We ran r2SCAN+rVV10 and r2SCAN on Mg2TeSe in No. 122 and found that its second-order elastic constant C11 is 55.9 GPa, its second-order elastic constant C12 is 38.7 GPa, its second-order elastic constant C13 is 38.8 GPa, its second-order elastic constant C33 is 55.6 GPa, its second-order elastic constant C44 is 22.2 GPa and its second-order elastic constant C66 is 21.7 GPa.

When TaInMnO6 in No. 102 is calculated with r2SCAN+U and HSE06, the second-order elastic constant C11 is 284 GPa, the second-order elastic constant C12 is 196 GPa, the second-order elastic constant C13 is 155 GPa, the second-order elastic constant C33 is 438 GPa, the second-order elastic constant C44 is 97.0 GPa and the second-order elastic constant C66 is 208 GPa.